DFT results

gaseous Pb(NMe2)2 was studied in PBE0-D3(BJ), where its Pb-N bond length (central atom to ligand) equals 2.140 Å, its IAO atomic charge at the Pb center equals 0.67 e and its QTAIM atomic charge q(Pb) at the central atom equals 1.01 e.